Pb6STe5 (space group C2/m) by MACE-MPA-0 (machine-learned potential) → atomic volume 34.0 Å3/atom
PdNiInSn (space group P4mm), -1.2% [001] uniaxial strain by PBEsol → atomic volume 17.2 Å3/atom